Calculated properties

reaction Ru(Me-amd)2(CO)2(g) + 5 CH3CH2OH(g) → Ru(s) + 5 CH3CHO(g) + 2 CH2CO(g) + 2 N2(g) + 6 CH4(g), Me-amd: N,N'-dimethylacetamidinate by ωB97M(2) with measured sublimation enthalpies (remark: the same calculation in ωB97M-V missed its lab check) → heat of reaction at 298 K (ΔH) 0.96 eV
reaction Mo((CH3)3CN)2Cl2(g) + chd(g) → Mo(s) + C6H6(g) + 2 CH3C(CH3)NH(g) + C2H4(g) + 2 HCl(g), chd: 1,3-cyclohexadiene by CCSD(T) with measured sublimation enthalpies → heat of reaction at 298 K (ΔH) 2.07 eV